Calculated properties

| compound | space group | method | density [g/cm³] | energy above competing phases [meV/atom] | cohesive energy [eV/atom] | states at Fermi level [per eV per atom] |
|---|---|---|---|---|---|---|
| La2Rh4Pb3 | Cmce | r²SCAN+rVV10 | 11.30 | 7 | 5.14 | 0.58 |